Calculated properties

YbGa₂ [P6₃/mmc, hexagonal]; r²SCAN; volumetric mass density 8.61 g/cc; formation energy with respect to competing phases -55 meV per atom; cohesive energy of the solid 3.24 eV per atom; electronic density of states at the Fermi level N(E_F) 0.29 per eV per atom
wurtzite BeTe; G₀W₀@r2SCAN, with spin-orbit coupling where it matters, at 300 K; DOS mass of holes m_dh from G0W0 quasiparticle bands 0.37 m_e
CrPt₅ [Cmmm, orthorhombic]; r²SCAN; net magnetic moment μ 0.00 μB per atom
LaMnSi2 [Cmcm], (150) surface; r²SCAN; electron work function 3.62 eV
trigonal SrGe₂(112̄2) slab; r²SCAN; electron work function 3.12 eV
Gd₂Fe₁₇C₃(0001) slab [R3̄m, rhombohedral]; r²SCAN; surface energy γ 2.22 J/m^2
BaAgSeF [P4/nmm, tetragonal]; HSE; calculated energy band gap 2.24 eV
galena (PbS) [Fm-3m]; r²SCAN; incompressibility 58 GPa; vs lab value: bulk modulus 58.6 GPa (galena, single crystal, 298 K, adiabatic)